Simulation summary

| Compound | Symmetry | Functional | Remark | Mixing energy relative to Y6WO12 and Lu6WO12 in the R-3 structure [meV/atom] |
|---|---|---|---|---|
| triclinic WLu5YO12 | P1 | HSE06 | doubtful: it includes the strain energy of another functional's geometry | 0.429 |
| triclinic WLu2Y4O12 | P-1 | HSE06 | doubtful: it includes the strain energy of another functional's geometry | -0.024 |